| Formula | Space group | Functional | Computed bandgap energy [eV] |
|---|---|---|---|
| FeInO3 | R3m, rhombohedral | hybrid DFT (HSE06) | 3.02 |